DFT results

Q: What does PBE+D3(BJ) give for Ga3P3H2 (space group R3m)?
A: The min. optical phonon freq. at Γ (imag. as negative) is 58.33 cm^-1.

Task: estimate the PBEsol result for In4AlSb5 (space group R3m).
Answer: min. optical phonon freq. at Γ (imag. as negative) 24.52 cm^-1

Q: What does PET-OMAD-S+D3(BJ) (machine-learned potential) give for Cd2PI (space group P3m1)?
A: The min. optical phonon freq. at Γ (imag. as negative) is 32.82 cm^-1.

Q: What does PBEsol give for Mo2Co (space group I4/mcm)?
A: The min. optical phonon freq. at Γ (imag. as negative) is 109.8 cm^-1.

Q: What does PET-OMat-S (machine-learned potential) give for CoAuAl3 (space group P3m1)?
A: The min. optical phonon freq. at Γ (imag. as negative) is 117.6 cm^-1.

Task: estimate the SevenNet-l3i5 (machine-learned potential) result for Sr2HfZrO6 (space group I4/m).
Answer: min. optical phonon freq. at Γ (imag. as negative) -89.35 cm^-1

Task: estimate the PBE result for Au5CuSn6 (space group P-3m1).
Answer: min. optical phonon freq. at Γ (imag. as negative) 27.71 cm^-1

Task: estimate the PBEsol result for Ga3SbS4 (space group I4/mmm).
Answer: min. optical phonon freq. at Γ (imag. as negative) 68.94 cm^-1

Q: What does PBE give for HfZr2N3 (space group Immm)?
A: The min. optical phonon freq. at Γ (imag. as negative) is 133.1 cm^-1.

Task: estimate the PBE result for TaNbC2 (space group P-6m2).
Answer: min. optical phonon freq. at Γ (imag. as negative) 153.2 cm^-1